Simulation summary

We ran r2SCAN meta-GGA on an O atom (bonded to 3 In; 3.57 Å from the defect) at an O vacancy holding one H (charge +1; as H on metal; the missing O was bonded to 2 In and 1 Ga; nearest metals In at 1.8 Å, In at 2.2 Å, Ga at 2.8 Å, In at 3.2 Å and In at 3.6 Å) in amorphous In-Ga-Zn oxide (In:Ga:Zn = 10:1:1) (remark: such values missed their lab check; a learned potential made the glass) and found that its C_Q(¹⁷O) is 4.89 MHz and its quadrupolar asymmetry parameter η_Q is 0.66.

We ran r2SCAN meta-GGA on an O atom (bonded to 1 In and 2 Ga; 2.36 Å from the defect) at an O vacancy (charge +2; the missing O was bonded to 1 In and 2 Ga; nearest metals Ga at 1.9 Å, Ga at 2.1 Å, In at 2.4 Å, In at 3.4 Å and In at 3.6 Å) in amorphous indium gallium oxide with an atomic In:Ga ratio of 1:1 (remark: such values missed their lab check; a learned potential made the glass) and found that its C_Q(¹⁷O) is 6.02 MHz and its quadrupolar asymmetry parameter η_Q is 0.45.

When an O atom (bonded to 1 In, 1 Ga and 2 Zn; 2.92 Å from the defect) at an O vacancy holding one H (charge -1; as H on metal; the missing O was bonded to 1 In, 1 Ga and 1 Zn; nearest metals Ga at 1.7 Å, In at 2.2 Å, Zn at 2.4 Å, Zn at 3.1 Å and Zn at 3.2 Å) in amorphous In-Ga-Zn oxide (In:Ga:Zn = 1:1:2) is calculated with HSE06 on r²SCAN geometries (remark: such values missed their lab check; a learned potential made the glass; it may ionize in a larger cell; metals trap two of the electrons, and in HSE06 such forms are almost never as stable as charge +1; the sign means little, as η is near 1), the C_Q(¹⁷O) is -3.55 MHz.

When an O atom (neighbours Zn at 1.93 Å (which has 3 O), Zn at 2.01 Å (4 O), In at 2.18 Å (6 O), In at 2.20 Å (5 O); 2.59 Å from the defect) at an O vacancy (charge +2; the missing O was bonded to 3 In and 1 Zn; nearest metals In at 2.2 Å, Zn at 2.2 Å, In at 2.5 Å, In at 2.5 Å and Zn at 3.2 Å) in amorphous In-Zn oxide (In:Zn = 1:2) is calculated with LAK on r²SCAN geometries (remark: such values missed their lab check; a learned potential made the glass; includes a lasting rearrangement of the glass), the C_Q(¹⁷O) is 3.18 MHz and the quadrupolar asymmetry parameter η_Q is 0.46.